{"compound": "Al(C2H5)3 adsorbed on Al-terminated θ-CuAl2(001) precovered with 3.3 (Cp) per nm²", "system": "slab area 1.83 × 10⁻¹⁴ cm² per cell", "method": "rev-vdW-DF2", "intramolecular Al–C bond length of the adsorbed species [Å]": 2.00, "longest intra-adsorbate C-C bond length [Å]": 1.54}